Calculated properties

## rhombohedral Pd1 Ru2 Sc4 Zn1 (space group R-3m, No. 166)
r2SCAN results
CIELAB lightness: 74
colour parameter a*: 3
CIELAB b*: 5
CIELAB chroma C*: 6

## tetragonal La5 Se4 Sn1 (space group I4/m, No. 87)
r²SCAN+rVV10 results
CIELAB lightness: 61
colour parameter a*: 0.00
CIELAB b*: 2
CIELAB chroma C*: 2

## rhombohedral Hf1 N4 Sc4 (space group R-3m, No. 166)
r2SCAN results
CIELAB lightness: 68
colour parameter a*: 7
CIELAB b*: 40
CIELAB chroma C*: 41

## cubic Cu1 Pd2 Zn1 (space group Fm-3m, No. 225)
r2SCAN results
CIELAB lightness: 81
colour parameter a*: 1
CIELAB b*: 5
CIELAB chroma C*: 5

## orthorhombic Ba1 Pd1 Te3 Y1 (space group Cmcm, No. 63)
r²SCAN+rVV10 results
CIELAB lightness: 60
colour parameter a*: 0.00
CIELAB b*: -12
CIELAB chroma C*: 12

## hexagonal C2 Hf4 P1 Zn1 (space group P-6m2, No. 187)
r2SCAN results
CIELAB lightness: 67
colour parameter a*: -5
CIELAB b*: -4
CIELAB chroma C*: 7

## Ba2Cu2SbAs (space group P-6m2)
r²SCAN+rVV10 results
CIELAB lightness: 71
colour parameter a*: -3
CIELAB b*: 7
CIELAB chroma C*: 8

## tetragonal Ge3 La2 Pt4 Sn1 (space group P-4m2, No. 115)
r2SCAN results
CIELAB lightness: 74
colour parameter a*: -1
CIELAB b*: 7
CIELAB chroma C*: 7

## orthorhombic Cu4 Pd2 Pt1 (space group Immm, No. 71)
r2SCAN results
CIELAB lightness: 82
colour parameter a*: -1
CIELAB b*: 5
CIELAB chroma C*: 5

## monoclinic Ca3 Cu1 Ge3 (space group C2/m, No. 12)
r2SCAN results
CIELAB lightness: 72
colour parameter a*: -2
CIELAB b*: -3
CIELAB chroma C*: 4

## tetragonal In2 K1 Pb2 Rb1 (space group P4mm, No. 99)
r2SCAN results
CIELAB lightness: 70
colour parameter a*: 6
CIELAB b*: -13
CIELAB chroma C*: 14

## orthorhombic Mg1 Ru1 Si1 (space group Fmmm, No. 69)
r2SCAN results
CIELAB lightness: 65
colour parameter a*: 2
CIELAB b*: -7
CIELAB chroma C*: 7